Computed values

At the SCAN level, a neutral Co monovacancy in Al3Co (space group #123) (32-atom cell, Co-rich) (remark: doubtful: it includes the strain energy of another functional's geometry) shows a formation energy E_f of 1.61 eV. At the r2SCAN+D3(BJ) level, a neutral Ti monovacancy in TaTiSi2 (space group #187) (36-atom cell, from the pure elements) (remark: doubtful: it includes the strain energy of another functional's geometry) shows a formation energy E_f of 3.28 eV. According to r2SCAN meta-GGA, a neutral Al-on-In antisite defect in InAlO3 (space group #155) (40-atom cell, from the pure elements) (remark: doubtful: it includes the strain energy of another functional's geometry) has a formation energy E_f of -3.45 eV. At the MACE-MPA-0 (machine-learned potential) level, neutral C at an interstitial site in tungsten monophosphide (space group #187) (36-atom cell, W-rich) shows a formation energy E_f of 3.26 eV. At the DFT (PBEsol) level, a neutral Ta monovacancy (3-fold site) in NbTaN2 (space group #174) (36-atom cell, from the pure elements) shows a formation energy E_f of 4.94 eV. At the DFT (PBEsol) level, a neutral native Ga interstitial in GaInSc2O6 (space group #146) (40-atom cell, from the pure elements) shows a formation energy E_f of 5.28 eV. At the DFT (PBE) level, a neutral Si monovacancy (site 1 of 3) in SiGe (space group #156) (under +1.5% of biaxial strain in the (0001) plane ({111} on the underlying cubic axes), 24-atom cell, Ge-rich) (remark: doubtful: it includes the strain energy of another functional's geometry) shows a formation energy E_f of 2.19 eV. According to DFT (PBEsol), a neutral N interstitial in Mo2CrN3 (space group P-6m2) (24-atom cell, from the pure elements) (remark: doubtful) has a formation energy E_f of 3.85 eV. At the DFT-LDA level, a neutral Si vacancy (next to 4 Si) in GeSi3 (space group Amm2) (under +0.75% of biaxial strain in the (11-20) plane, 32-atom cell, Ge-rich) (remark: doubtful: it includes the strain energy of another functional's geometry) shows a formation energy E_f of 3.45 eV. At the PET-OMat-S (machine-learned potential) level, a neutral Si monovacancy (site 4 of 5) in CSi5 (space group #187) (36-atom cell, C-rich) shows a formation energy E_f of 2.13 eV. According to PBE+D3(BJ), a neutral S interstitial in NbWSSe3 (space group P3m1) (24-atom cell, from the pure elements) has a formation energy E_f of 1.92 eV. According to DFT-LDA, a neutral O vacancy (site 1 of 2) in GaAl3O6 (space group R3) (40-atom cell, from the pure elements) has a formation energy E_f of 6.11 eV. At the DFT (PBEsol) level, a neutral In-on-Te antisite defect in rock-salt indium(II) telluride (32-atom cell, Te-rich) shows a formation energy E_f of 1.33 eV. At the PBE+D3(BJ) level, a neutral Te monovacancy (site 6 of 9) in Bi2Sb4Te9 (space group #1) (30-atom cell, from the pure elements) shows a formation energy E_f of 1.84 eV. According to DFT (PBEsol), a neutral Cd-on-Hg antisite defect in HgCdTe2 (space group #160) (28-atom cell, from the pure elements) has a formation energy E_f of -0.45 eV. According to PBE+D3, a neutral As-on-Ag antisite defect in Ag3Ca3PAs2 (space group #143) (27-atom cell, from the pure elements) (remark: doubtful: it includes the strain energy of another functional's geometry) has a formation energy E_f of 1.70 eV. According to SevenNet-l3i5 (machine-learned potential), a neutral F monovacancy (site 2 of 4) in β-aluminium trifluoride (24-atom cell, F-rich) has a formation energy E_f of 6.77 eV. According to DFT (PBE), a neutral Ga-on-Sb antisite defect (next to 3 Al and 1 Ga) in AlGaSb2 (space group #160) (28-atom cell, from the pure elements) has a formation energy E_f of 1.70 eV. According to DFT-LDA, a neutral Sb monovacancy (next to 1 Se and 5 Te) in a sheet of Bi2Sb2Se3Te3 (20-atom cell, from the pure elements) (remark: doubtful: it includes the strain energy of another functional's geometry) has a formation energy E_f of 2.05 eV. According to AM05, a neutral O interstitial in AlSi2TaO8 (space group I-4m2) (24-atom cell, from the pure elements) (remark: doubtful: it includes the strain energy of another functional's geometry) has a formation energy E_f of 2.63 eV. At the DFT (PBEsol) level, a neutral Al-on-Ga antisite defect in GaAlInScO6 (space group #146) (40-atom cell, from the pure elements) shows a formation energy E_f of -2.83 eV. According to DFT (PBEsol), a neutral Ge vacancy in GeSi2 (space group P-3m1) (under -1.2% of biaxial strain in the (0001) plane ({111} on the underlying cubic axes), 54-atom cell, Ge-rich) has a formation energy E_f of 2.00 eV. At the r2SCAN meta-GGA level, a neutral Al-on-In antisite defect in AlIn2ScN4 (space group #12) (32-atom cell, from the pure elements) (remark: doubtful: it includes the strain energy of another functional's geometry) shows a formation energy E_f of -2.60 eV. According to DFT-LDA, a neutral K monovacancy (9-fold site) in tripotassium phosphide (space group #194) (24-atom cell, K-rich) has a formation energy E_f of 1.25 eV.